According to DFT-r2SCAN, Ce2Zn5Sn in Cmcm has a formation energy of -0.5 eV per atom.
According to DFT-r2SCAN, Sc6NiPt5 in Cmmm has a scandium 3d occupation number per atom of 1.8, a band center ε_3d − E_F of occupied Sc states of -2.94 eV, a nickel 3d occupation number per atom of 8.9, a band center ε_3d − E_F of occupied Ni states of -1.78 eV, a platinum 5d occupation number per atom of 9.0 and a band center ε_5d − E_F of occupied Pt states of -3.91 eV.
At the DFT-HSE06 level, LiAcOTe in P4/nmm shows a computed lowest direct bandgap of 3.11 eV, a computed band-gap energy (incl. SOC) of 2.78 eV and a computed spin-orbit-corrected direct band-gap energy of 2.78 eV.
At the DFT-r2SCAN level, Sc5Ga3 in C2/m shows a bulk modulus of 74.8 GPa.